DFT results

According to the study of adsorption in HSE06 (starting from r2SCAN's structures), a Pd₃Se₂(10-11) slab (R32, #155) has a C adsorption energy (HSE06) of 3.793 eV, an adsorption energy E_ads of CH₃ calculated with the HSE06 hybrid functional of 1.16 eV and a HSE06-calculated ΔE_C* − ΔE_CH₃* of 2.63 eV.
At the r2SCAN meta-GGA level, RbSc₂Cl₆ (C2/m, #12) shows a bulk modulus of 19 GPa.
At the r2SCAN meta-GGA level, Ca₃Mg₂Ni₁₃ (R-3m, #166) shows a bulk modulus of 121 GPa.
At the r2SCAN meta-GGA level, the (10-11) surface of α-Ga2O3 (R-3c) shows a surface energy of 1.62 J/m^2.
According to r2SCAN+rVV10, Ag2CuSbSe4 (I-4) has a mean specific surface energy of the Wulff polyhedron of 0.42 J/m^2, a largest {hkl} Wulff area fraction of 55 %, a flatness of the Wulff polyhedron of 1, an elongation of the Wulff polyhedron of 1.11, an ECS sphericity of 0.952 and a formation energy at a particle size of 5 nm of -0.071 eV per atom.
At the HSE06 hybrid DFT level, MgGa₂SiN₄ (Pmn2₁, #31) shows a formation energy per atom of -0.90 eV per atom.
At the r2SCAN meta-GGA level, a LaMgGa(0001) slab (P-62m, #189) shows a N adsorption energy (r2SCAN) of -2.51 eV.
According to r2SCAN+rVV10, In₃SbS₂ (Pmn2₁, #31) has a cell volume per atom of 24.6 Å³ per atom.
At the r2SCAN meta-GGA level, the (110) surface plane of tricopper germanide (Cu₃Ge) (Pm-3m, #221) shows a WF of 4.68 eV. Experiment gives Cu3Ge (Pmmn) a work function of 4.47 eV (epitaxial film on sapphire, average value, Kelvin probe force microscopy).
According to HSE06, as a correction to r2SCAN+rVV10, a HgAl₂Se₂(0001) slab (R-3m, #166) (remark: from the mean of two faces 0.3 eV apart) has a HSE06 ionisation potential (IP) of 5.89 eV and an EA (HSE06, most stable surface) of 4.08 eV.
According to r2SCAN meta-GGA, Lu₂Ni₂Zn (Immm, #71) has a formation energy per atom of -0.48 eV per atom.
At the r2SCAN+rVV10 level, a Zr₃PtC(101) slab (Pnma, #62) shows a surface energy of 2.35 J/m^2.
According to r2SCAN meta-GGA, the (112) surface of Ba24Si7O36(PO4) (I-4m2) has a surface energy of 0.70 J/m^2.
According to r2SCAN meta-GGA, the (10-1) surface of ThRh3As2 (C2/m) has a surface energy of 1.44 J/m^2.
At the r2SCAN+rVV10 level, Hf2Hg (I4/mmm) shows an elongation of the Wulff polyhedron of 1, a flatness of the Wulff polyhedron of 1.13, a largest {hkl} Wulff area fraction of 33 %, a mean specific surface energy of the Wulff polyhedron of 1.99 J/m^2, a formation energy at a particle size of 5 nm of 0.133 eV per atom and an ECS sphericity of 0.96.
According to r2SCAN+rVV10, MnTi₃S₈ (R-3m, #166) has a cell volume per atom of 19.5 Å³ per atom.